DFT results

non-crystalline HfO$_{2}$ with 6.7 surface OH groups per square nanometer, reaction EtOH → OEt* + H* (by O-H scission; EtOH = ethanol), A = 1.19 nm², P = 10 Pa by transition-state theory on optB88-vdW//r2SCAN+rVV10 (remark: r2SCAN+rVV10 missed its lab check on sticking probabilities; one patch of a glass that a learned potential made; the product can fall back, so it assumes a further step that takes 1 s; with estimated vibrations) => log₁₀ of the net reaction rate per surface site (s⁻¹) at 150 °C, side reactions ignored -1.8, log₁₀ of the net reaction rate per surface site (s⁻¹) at 250 °C, side reactions ignored -3.8, log₁₀ of the net reaction rate per surface site (s⁻¹) at 350 °C, side reactions ignored -5.3, log₁₀ of the net reaction rate per surface site (s⁻¹) at 450 °C, side reactions ignored -6.5
reaction Mo((CH3)3CN)2(N(CH3)2)2* → Mo((CH3)3CN)2(CH3NCH2)(N(CH3)2)* + H* on Si-terminated Mo3Si(110) by RPBE//rev-vdW-DF2 => E$_{TS}$ relative to the gas-phase reactant 1.09 eV